First-principles data

formula & case & method & remark & ε(+1/0) − E$_{VBM}$, a-Si$_{3}$N$_{4}$ [eV] & (+1/0) charge transition level below the CBM of amorphous Si$_{3}$N$_{4}$ [eV] & ε(+1/0) − E$_{VBM}$, a-SiO$_{2}$ [eV] & (+1/0) charge transition level below the CBM of amorphous SiO$_{2}$ [eV] \\
\hline
O interstitial near the SiO$_{2}$/Si$_{3}$N$_{4}$ interface & 0.5 Å deep in the amorphous SiO$_{2}$ measured from interface #2, number of Si bonds 2 for charge +2 e and 2 for charge -2 e & HSE06 & one site in one model; includes a wider rearrangement of the stack; this method missed its lab check & 1.20 & 3.25 & 3.53 & 3.94 \\